Simulation summary

| Compound | Space group | System | Theory | Electronic density of states near the Fermi level (within about 0.4 eV) [states/eV per atom] |
|---|---|---|---|---|
| Ba₂Sr₃Pd | Immm | - | LDA (VWN) | 1.061 |
| 1T-lithium titanium disulfide | - | - | DFT (PBEsol) | 0.456 |
| La₂Pd₂Ga₄SiGe | Pmm2 | (1,1) superlattice | DFT (r2SCAN) | 0.256 |
| CuIrAl₄ | Pmmn | (2,2) superlattice | BEEF-vdW | 0.415 |